Sn2O3 [P2_1/c] | HSE06 | calculated band gap: 2.59 eV
LiCu2Si [Fm-3m] | r2SCAN | r.m.s. velocity on the Fermi surface: 11.10 10⁵ m/s